Simulation summary

With r²SCAN+rVV10, we obtain for TiN(100) on ScAl3(111), fit 3 an ideal work of separation (W_sep) of 1.57 J/m², a minimum interfacial distance of 2.11 Å and an interfacial contact potential of -1.53 eV.

With r²SCAN+rVV10, we obtain for tetragonal HfO2(101) on KErS2(0001) an ideal work of separation (W_sep) of 0.260 J/m², a minimum interfacial distance of 2.77 Å and an interface dipole potential of 0.615 eV.

With r²SCAN+rVV10, we obtain for Pnma SrHfO3(010) on C2/m AlNbO4(001) an ideal work of separation (W_sep) of 1.45 J/m², a minimum interfacial distance of 1.91 Å and an interface dipole potential of -1.02 eV.

Calculations on a film of SiO2(100) [P41212] on rhombohedral BaTiO3(11-20) with r²SCAN+rVV10 with HSE06 band edges yield a hole barrier from SiO2 into BaTiO3 of -1.58 eV and an electron barrier from BaTiO3 into SiO2 of 2.31 eV.

With r2SCAN, we obtain for MnTaN (P4/nmm) a G of 108 GPa and a Young's modulus of 275 GPa.

Calculations on ScRh3(100) on CaO(100) with r²SCAN+rVV10 (remark: this method failed a lab check: work of separation) yield an ideal work of separation (W_sep) of 1.24 J/m².

With r²SCAN+rVV10, we obtain for RuO2(100) on Ru2Si(010) an ideal work of separation (W_sep) of 2.89 J/m², a minimum interfacial distance of 1.69 Å and an interfacial contact potential of 0.951 eV.

Calculations on P42/mnm RuO2(100) on R-3 Ba2BiSbO6(10-14) with r²SCAN+rVV10 (remark: this method failed a lab check: work of separation) yield an ideal work of separation (W_sep) of 1.28 J/m².

With r²SCAN+rVV10, we obtain for InI(111) on CuGaSe2(110) an ideal work of separation (W_sep) of 0.466 J/m², a minimum interfacial distance of 2.67 Å and an interface dipole potential of -0.435 eV.

Calculations on Sc2NbMoC3H (R3m) with r2SCAN yield a magnetic moment per atom of 0.00 μB per atom.

With r²SCAN+rVV10, we obtain for ZnGa2O4(110) on ZnSe(110) an ideal work of separation (W_sep) of 1.00 J/m², a minimum interfacial distance of 1.97 Å and an interface dipole potential of -0.105 eV.

With r²SCAN+rVV10, we obtain for YGe3(021) on Cu(100), fit 2 an ideal work of separation (W_sep) of 2.27 J/m², a minimum interfacial distance of 2.24 Å and an interfacial contact potential of -0.101 eV.

With r²SCAN+rVV10 with HSE06 band edges, we obtain for a film of InSe(0001) [P63/mmc] on rhombohedral MoS2(0001) a hole barrier from InSe into MoS2 of 0.0184 eV and an electron barrier from MoS2 into InSe of -0.271 eV.

With r2SCAN, we obtain for BaCuAlSi2S7 (P31) a magnetic moment per atom of 0.00 μB per atom.

Calculations on monolayer WS2 on Au(110) with r²SCAN+rVV10 with HSE06 band edges (remark: this method failed a lab check: a barrier's change between two contacts, against spectra) yield an electron injection barrier of 0.621 eV and a hole injection barrier of 1.45 eV.

With a dielectric-dependent hybrid + SOC, we obtain for LaScO3/SrSnO3 on GdScO3(001) (remark: this method failed a lab check: barrier for electrons) an electron barrier from LaScO3 into SrSnO3 of -2.54 eV.

With r2SCAN, we obtain for the interface between Y3Ge5 and Ge(001) a γ_int of 0.635 J/m².

With r²SCAN+rVV10 with HSE06 band edges, we obtain for a film of SnSe2(0001) on BaTiSi3O9(0001) a hole barrier from SnSe2 into BaTiSi3O9 of 1.73 eV and an electron barrier from BaTiSi3O9 into SnSe2 of -2.07 eV.

With r²SCAN+rVV10 with HSE06 band edges, we obtain for a film of SiO2(001) [I-42d] on Ge(111) a hole barrier from SiO2 into Ge of -4.14 eV and an electron barrier from Ge into SiO2 of 3.02 eV.

Calculations on Cu3Al(100) on MgF2(100) with r²SCAN+rVV10 yield a minimum interfacial distance of 1.92 Å and an interface dipole potential of 0.138 eV.

Calculations on F-43m InSb(110) on Pnna GeAsSe(001) with r²SCAN+rVV10 with HSE06 band edges yield a hole barrier from InSb into GeAsSe of 1.33 eV and an electron barrier from GeAsSe into InSb of -0.860 eV.

Calculations on HoRh(100) on HfN(100), fit 2 with r²SCAN+rVV10 yield an ideal work of separation (W_sep) of 3.34 J/m², a minimum interfacial distance of 2.15 Å and an interfacial contact potential of 1.93 eV.

With r²SCAN+rVV10, we obtain for SrAlGeN3 (P21) (partner: Ag(111), face: (2 0 -1)) an adhesion energy per unit area on Ag(111) calculated with r2SCAN+rVV10 of 1.24 J/m², a wetting ratio Wad/2γ with Ag(111) (r²SCAN+rVV10) of 0.53 and a γ_int with Ag(111) (r²SCAN+rVV10) of 1.71 J/m².

With r²SCAN+rVV10 with HSE06 band edges, we obtain for a film of c-BN(110) on B(11-20) a hole barrier from BN into B of -4.91 eV and an electron barrier from B into BN of -1.17 eV.